First-principles data

gaseous Al(OiPr)3, name: triisopropoxoaluminium
functional: ωB97M-V without VV10//ωB97X-D3(BJ)
remark: not checked against measurements
static electronic polarizability (α$_{xx}$ + α$_{yy}$ + α$_{zz}$)/3: 21.6 Å^3

deprotonation of [InF$_{3}$(H$_{2}$O)$_{3}$] to [InF$_{3}$(OH)(H$_{2}$O)$_{2}$]⁻ and H⁺ in aqueous solution
functional: PBE0-D3(BJ)/SMD//B3LYP-D4 with 12 explicit outer waters
remark: the same calculation in ωB97M-V/SMD missed its lab check; the method's mean absolute error on like measurements is 2.2 log units
pKa value at 25 °C: 7.8